First-principles data

compound & space group & case & method & remark & result \\
\hline
In2Al4P3Sb3 & P3m1 & - & PET-OMAD-S (machine-learned potential) & without LO-TO splitting & highest Γ-point phonon frequency 425 cm⁻¹ \\
Zn$_3$InAu$_2$ & P$\bar{4}$m2 & - & MACE-MPA-0 (machine-learned potential) & - & volume 20.5 Å³/atom \\
ordered Hg$_{0.25}$Mg$_{0.75}$Se & Amm2 & - & TM & - & volume 26.7 Å³/atom \\
InPt$_2$Sc & Cmcm & - & SevenNet-0 (machine-learned potential) & - & wavenumber of the lowest-lying optical phonon at the Brillouin zone centre (negative if imaginary) 55.68 cm⁻¹ \\
luzonite-type In$_{0.25}$Ga$_{0.75}$As & - & - & PET-OMat-S+D3(BJ) (machine-learned potential) & - & wavenumber of the lowest-lying optical phonon at the Brillouin zone centre (negative if imaginary) 44.48 cm⁻¹; isotropic average of the lattice thermal conductivity tensor at 300 K 17.77 W/mK; isotropic average of the lattice thermal conductivity tensor at 300 K in the absence of isotopic disorder 17.89 W/mK \\
Cs3RbAg2P2 & Pm & - & PBEsol & without LO-TO splitting & highest Γ-point phonon frequency 291 cm⁻¹ \\
ordered LaAl$_{1.5}$Ga$_{0.5}$ & Pmm2 & - & PBEsol & doubtful & electronic DOS in a window of about ±0.2 eV centered on the Fermi energy 0.729 states/eV per atom \\
Co$_4$MnSc & F$\bar{4}$3m & fixed YMnCo$_4$ cell & PBEsol & - & wavenumber of the lowest-lying optical phonon at the Brillouin zone centre (negative if imaginary) 137.1 cm⁻¹ \\
PtLaSb & F$\bar{4}$3m & fixed LaNiSb cell & HSE06 & - & calculated VBM–CBM gap 1.10 eV \\
PtN2O2 & R-3m & - & r²SCAN+D3(BJ) & - & wavenumber of the lowest-lying optical phonon at the Brillouin zone centre (negative if imaginary) 54.97 cm⁻¹ \\
AuAgCs$_2$Te$_2$ & P$\bar{6}$m2 & uniaxial strain ε = +1% along [0001] & r2SCAN & - & mean lateral strain ε$_{lat}$ -0.111 % \\
AuAsTe$_4$ & C2/m & - & PBEsol & - & electronic DOS in a window of about ±0.2 eV centered on the Fermi energy 0.482 states/eV per atom \\
AlTlZnS$_4$ & I$\bar{4}$ & - & HLE17 & - & conduction-band effective mass 0.41 m_e \\
ordered Zn$_{0.5}$Cd$_{0.5}$Ga$_2$O$_4$ & C2/m & - & PBEsol & doubtful & ε$_s$ 13.3 \\
CoIrCaSi$_2$ & I$\bar{4}$m2 & - & PET-OMat-S (machine-learned potential) & - & wavenumber of the lowest-lying optical phonon at the Brillouin zone centre (negative if imaginary) 171.8 cm⁻¹ \\
Bi$_3$Mg$_2$As & C2 & fixed Mg$_2$Sb$_3$As cell & HSE06 & - & calculated VBM–CBM gap 0.38 eV \\